Simulation summary

non-crystalline In–Ga–Zn oxide with [In]:[Ga]:[Zn] = 3:2:1, O atom (of a hydroxyl; neighbours Zn at 2.14 Å (which has 5 O), In at 2.18 Å (5 O), In at 2.36 Å (6 O), In at 2.50 Å (6 O); H at 0.978 Å; 0.98 Å from the defect) at interstitial H (charge +1; as a hydroxyl; nearest metals In at 2.3 Å, In at 2.5 Å, In at 2.6 Å, Zn at 2.7 Å and In at 2.8 Å)
functional: HSE06 ΔSCF on r2SCAN geometries
remark: a learned potential made the glass; without the cell's charged background, about 0.2 eV higher per unit of positive charge
O 1s chemical shift in binding energy, referenced to the average of all O sites in the defect-free film: 1.21 eV

hydroxylated (0001) slab of hexagonal La2O3 (OH coverage: 10.0 nm⁻²), surface O atom (bonded to H and 2 La, and to Ta of the adsorbate; donating an H bond to O; level with the adsorbate-free surface's top heavy atom) beside the adsorbed product of the step O-H* + Ta(NtBu)(NEt2)3 → O-Ta(NtBu)(NEt2)2* + HNEt2, adsorbed at an areal density of 0.83/nm²
functional: r2SCAN ΔSCF on r2SCAN+rVV10 geometries
remark: its lab check passed, but had no case like this; one of several forms of this termination; the surface is metastable, as it has a lower form; the substrate's O line converged slowly; the product may have lower forms; a little less sure, as it converged slowly
O 1s binding energy shift relative to the substrate peak: 2.45 eV
O 1s core-level shift from the substrate line (final-state part only): 1.11 eV

monoclinic HfO2 (space group P21/c), Sc on Hf's site next to interstitial Cu, charge +2, atom: O with 1 Cu at 1.82 Å, 2 Hf at 2.16 to 2.22 Å and 1 Sc at 2.23 Å, 1.8 Å from the defect
functional: PBEsol ΔSCF on r2SCAN geometries
remark: such values missed their lab check; less sure, as charge may have moved towards the hole
O 1s core-level shift relative to the same site in the perfect crystal: 0.99 eV
O 1s BE shift referenced to the mean over O sites in the pristine host: 0.75 eV

orthorhombic Hf0.5Zr0.5O2 between W(001) electrodes with 6.0 more O per nm², O atom (bonded to 2 W at 2.02 to 2.12 Å, 1 Zr at 2.17 Å and 1 La at 2.49 Å; bonded to the added La; 1.4 Å outside the electrode's outer plane that the polarization points towards) at La on Zr's site (2.7 Å into the orthorhombic Hf0.5Zr0.5O2 from the electrode's outer plane that the polarization points towards) in a stack
functional: LAK ΔSCF on r2SCAN geometries
remark: atoms' shifts narrowly missed their lab check; one small model of the interface; the stack has a lower, rebuilt form; includes a wider rearrangement of the stack; the shift's zero is unsure by a few tenths of an eV
ΔEB(O 1s) relative to the mean defect-free o-Hf0.5Zr0.5O2 line at 3–5.5 Å from the metal: -0.23 eV

B1 magnesium monoxide, (B(Mg) + Sc(Mg)) complex, charge 0, atom: O with 1 B at 1.50 Å and 4 Mg at 2.08 to 2.33 Å, 1.5 Å from the defect
functional: r2SCAN ΔSCF
remark: such values missed their lab check
EB(O 1s) − EB(O 1s, perfect crystal): 0.88 eV
O 1s initial-state CLS vs. defect-free bulk: 1.12 eV
ΔEB(O 1s) due to final-state effects (vs. the pristine host): -0.24 eV

indium gallium oxide (amorphous, 3 In per 1 Ga), O atom (neighbours Ga at 1.85 Å (which has 4 O), Ga at 1.94 Å (5 O), In at 2.09 Å (5 O); 2.83 Å from the defect) at an O vacancy holding one H (charge +1; as H on metal; the missing O was bonded to 3 In; nearest metals In at 2.2 Å, In at 2.5 Å, In at 2.6 Å, In at 2.8 Å and Ga at 3.0 Å)
functional: r2SCAN ΔSCF
remark: not checked against measurements; a learned potential made the glass; without the cell's charged background, about 0.2 eV higher per unit of positive charge
O 1s chemical shift in binding energy, referenced to the average of all O sites in the defect-free film: 0.55 eV

clean anatase TiO2(101), O atom (bonded to C, and to Ti of the surface) of intact adsorbed CoCp(CO)2, adsorbed at an areal density of 0.86/nm²
functional: PBEsol ΔSCF on r2SCAN+rVV10 geometries
remark: not checked against measurements
core-level O 1s binding-energy shift (relative to O bonded to C in gaseous CoCp(CO)2): -0.21 eV

(101)-oriented α-cristobalite SiO2 with a single-silanol surface concentration of 4.9 × 10¹⁴ cm⁻², O atom (in C8H24N4O3Ta; bonded to 2 O) of the adsorbed product of the step O-Ta(NMe2)4* + O3 → O-Ta(NMe2)3(NMeCH2-OOOH)* (earlier: Ta(NMe2)5 binds at O-H and loses NMe2 as HNMe2), adsorbed at an areal density of 0.61/nm²
functional: r2SCAN ΔSCF on r2SCAN+rVV10 geometries
remark: not checked against measurements; the product may have lower forms; less sure, as electrons probably drifted into a level that the hole pulls down
O 1s BE shift relative to gas-phase O3, O bonded to 2 O: -7.43 eV
screening contribution to the O 1s CLS vs. O bonded to 2 O in gas-phase O3: -2.97 eV

amorphous Hf0.5Zr0.5O2 film on amorphous SiO2, O atom (bonded to 1 H at 0.97 Å and 3 Hf at 2.15 to 2.35 Å; bonded to the added H; 4.4 Å into the amorphous Hf0.5Zr0.5O2 from the interface) at interstitial H (charge +1; 4.6 Å into the amorphous Hf0.5Zr0.5O2 from the interface) in a stack
functional: PBEsol ΔSCF on HSE06 geometries
remark: atoms' shifts narrowly missed their lab check; one small model of the interface
defect-induced shift in the O 1s binding energy of the same atom: 2.34 eV
O 1s core-level shift in the initial-state approximation, with respect to the same atom in the absence of the defect: 1.63 eV
contribution of final-state screening to the oxygen 1s XPS shift compared with the same atom without the defect: 0.71 eV

amorphous SiO2 film on amorphous InGaZnO4, O atom (bonded to 1 H at 1.02 Å and 2 Ga at 1.86 to 2.02 Å; bonded to the added H; 4.2 Å into the amorphous InGaZnO4 from the interface) at a Ga vacancy with added H (charge -2; 3.0 Å into the amorphous InGaZnO4 from the interface) in a stack
functional: PBEsol ΔSCF on HSE06 geometries
remark: atoms' shifts narrowly missed their lab check; one small model of the interface; includes a wider rearrangement of the stack
ΔEB(O 1s) referenced to the average line position inside the a-InGaZnO4 layer without the defect: 0.73 eV
initial-state O 1s CLS vs. the mean line of the defect-free a-InGaZnO4 interior: -0.01 eV
final-state shift ΔEFS(O 1s) vs. the mean line inside a-InGaZnO4 without the defect: 0.74 eV

indium gallium oxide (amorphous, 1 In per 2 Ga), O atom (of a hydroxyl; neighbours Ga at 1.95 Å (which has 5 O), In at 2.21 Å (5 O); H at 0.985 Å; 0.98 Å from the defect) at interstitial H (charge -1; as a hydroxyl; nearest metals Ga at 2.4 Å, Ga at 2.6 Å, In at 2.6 Å, Ga at 2.7 Å and In at 3.0 Å)
functional: LAK ΔSCF on r2SCAN geometries
remark: a learned potential made the glass; metals trap two of the electrons, and in HSE06 such forms are almost never as stable as charge +1; without the cell's charged background, about 0.2 eV higher per unit of positive charge
O 1s chemical shift in binding energy, referenced to the average of all O sites in the defect-free film: 0.78 eV

indium gallium oxide (amorphous, 1 In per 5 Ga), O atom (neighbours Ga at 1.88 Å (which has 5 O), Ga at 1.88 Å (5 O), Ga at 1.97 Å (5 O)), defect-free, melt-quenched sample 4
functional: HSE06 ΔSCF on r2SCAN geometries
remark: not checked against measurements; a learned potential made the glass
O 1s chemical shift in binding energy, referenced to the average of all O sites in the defect-free film: -0.24 eV

amorphous In-Ga-Zn oxide (In:Ga:Zn = 5:1:6), O atom (of a hydroxyl; neighbours In at 2.12 Å (which has 5 O), In at 2.14 Å (5 O), In at 2.63 Å (6 O); H at 0.991 Å; 0.99 Å from the defect) at interstitial H (charge +1; as a hydroxyl; nearest metals Ga at 2.6 Å, In at 2.7 Å, In at 2.8 Å, In at 2.9 Å and Zn at 3.3 Å)
functional: HSE06 ΔSCF on r2SCAN geometries
remark: a learned potential made the glass; without the cell's charged background, about 0.2 eV higher per unit of positive charge
O 1s chemical shift in binding energy, referenced to the average of all O sites in the defect-free film: 1.85 eV

gaseous dichlorodioxotungsten (WO2Cl2), O atom (bonded to W; one of 2 alike), isolated molecule
functional: all-electron r2SCAN ΔSCF on r2SCAN+rVV10 geometries
remark: its lab check passed, but lacked some of these elements
O 1s binding energy shift relative to O bonded to 2 H in gas-phase H2O: -1.74 eV

non-crystalline In–Ga–Zn oxide with [In]:[Ga]:[Zn] = 5:1:3, O atom (neighbours Ga at 1.85 Å (which has 4 O), Zn at 2.04 Å (4 O), In at 2.11 Å (5 O), Zn at 2.26 Å (4 O); 3.52 Å from the defect) at an O vacancy (charge +2; the missing O was bonded to 1 In, 1 Ga and 1 Zn; nearest metals Ga at 1.8 Å, Zn at 2.1 Å, In at 2.4 Å, Zn at 3.3 Å and In at 3.4 Å)
functional: r2SCAN ΔSCF
remark: not checked against measurements; a learned potential made the glass; without the cell's charged background, about 0.2 eV higher per unit of positive charge
O 1s chemical shift in binding energy, referenced to the average of all O sites in the defect-free film: 0.44 eV

bare C54-phase TiSi2(001), O atom (bonded to C and Si, and to Ti of the surface) of intact adsorbed SiMe3(OMe), adsorbed at an areal density of 0.64/nm²
functional: RPBE ΔSCF on r2SCAN+rVV10 geometries
remark: not checked against measurements; the thin slab distorts; the surface is metastable, as it has a lower form; at best metastable, as a reacted form is lower; a bond of the surface opens
core-level O 1s binding-energy shift (relative to O bonded to C and Si in gaseous SiMe3(OMe), after adding the adsorbate-free surface's work function): -0.30 eV

amorphous HfO2 film on amorphous In2O3, O atom (bonded to 1 H at 0.97 Å and 3 In at 2.11 to 2.35 Å; bonded to the added H; 2.3 Å into the amorphous In2O3 from the interface) at an O vacancy with added NH (charge +5; spin moment 1 μB; 1.3 Å into the amorphous In2O3 from the interface) in a stack
functional: HSE06 ΔSCF
remark: atoms' shifts narrowly missed their lab check; one small model of the interface; the mean of any spin-split line; includes a wider rearrangement of the stack; atoms move off their sites; the passivant doesn't stay bonded at the defect
defect-induced shift in the O 1s binding energy of the same atom: 2.46 eV

Ge(111):H with a single H on every topmost Ge atom, O atom (in ClMoO2; bonded to Mo; one of 2 alike) of the adsorbed product of the step Ge-H* + MoO2Cl2 → Ge-MoO2Cl* + HCl, adsorbed at an areal density of 0.80/nm²
functional: r2SCAN ΔSCF on r2SCAN+rVV10 geometries
remark: not checked against measurements; the product may have lower forms; less sure, as electrons probably drifted into a level that the hole pulls down
O 1s XPS chemical shift referenced to the O atom bonded to Mo in the free MoO2Cl2 molecule: -3.18 eV
final-state contribution to the O 1s core-level shift relative to O bonded to Mo in gas-phase MoO2Cl2: -2.34 eV

cuprite (dicopper oxide), (Na(Cu) + Zn(Cu)) complex, charge -1, atom: O with 3 Cu at 1.84 to 1.91 Å, 1 Zn at 2.05 Å and 1 Na at 2.48 Å, 2.1 Å from the defect
functional: r2SCAN ΔSCF
remark: such values missed their lab check; less sure, as charge may have moved towards the hole
EB(O 1s) − EB(O 1s, perfect crystal): -1.03 eV
ΔEB(O 1s) due to final-state effects (vs. the pristine host): -0.25 eV

HfO2-on-silicon system with (001) substrate orientation, O atom (bonded to 2 Hf at 1.96 to 1.99 Å with an angle of 128°; 4.0 Å from the defect's centre; 2.4 Å into the amorphous HfO2 from the interface) at an O vacancy (charge 0; 3.2 Å into the amorphous HfO2 from the interface) in a stack
functional: r2SCAN ΔSCF on HSE06 geometries
remark: atoms' shifts narrowly missed their lab check; one small model of the interface
ΔEB(O 1s) referenced to the average line position inside the a-HfO2 layer without the defect: -0.37 eV

amorphous In-Zn oxide (In:Zn = 1:2), O atom (neighbours Zn at 2.05 Å (which has 4 O), In at 2.09 Å (4 O), In at 2.11 Å (5 O); 2.55 Å from the defect) at an O vacancy holding two H (charge 0; as two H on metals; the missing O was bonded to 2 In and 1 Zn; nearest metals Zn at 1.8 Å, In at 1.9 Å, In at 2.4 Å, In at 3.1 Å and Zn at 3.6 Å)
functional: r2SCAN ΔSCF
remark: not checked against measurements; a learned potential made the glass
O 1s chemical shift in binding energy, referenced to the average of all O sites in the defect-free film: 0.36 eV

amorphous Al2O3 film on amorphous InGa3Zn2O8, O atom (bonded to 2 Ga at 1.79 to 1.93 Å and 1 In at 2.15 Å; 4.6 Å from the defect's centre; 4.6 Å into the amorphous InGa3Zn2O8 from the interface) at an O vacancy (charge 0; 6.5 Å into the amorphous InGa3Zn2O8 from the interface) in a stack
functional: r2SCAN ΔSCF on HSE06 geometries
remark: atoms' shifts narrowly missed their lab check; one small model of the interface; not converged with the cell's size
defect-induced shift in the O 1s binding energy of the same atom: -0.14 eV

β-gallia, (Ca(Ga) + Hf(Ga)) complex, charge 0, on the Ga site with 6 O at 1.94 to 2.07 Å, atom: O with 2 Ga at 1.86 to 2.02 Å, 1 Hf at 2.09 Å and 1 Ca at 2.35 Å, 2.1 Å from the defect
functional: HSE06 ΔSCF on r2SCAN geometries
remark: such values missed their lab check
O 1s core-level shift relative to the same site in the perfect crystal: -0.06 eV
O 1s BE shift referenced to the mean over O sites in the pristine host: 0.04 eV

monoclinic zirconium oxide, (Ge(Zr) + La(Zr)) complex, charge -1, atom: O with 3 Zr at 2.03 to 2.10 Å, 3.0 Å from the defect
functional: r2SCAN ΔSCF
remark: such values missed their lab check
O 1s core-level shift relative to the same site in the perfect crystal: -0.90 eV
O 1s BE shift referenced to the mean over O sites in the pristine host: -0.67 eV
O 1s initial-state CLS vs. the equivalent site in defect-free bulk: -0.91 eV
core-hole screening component of the oxygen 1s XPS chemical shift vs. the same crystallographic site in the defect-free crystal: 0.01 eV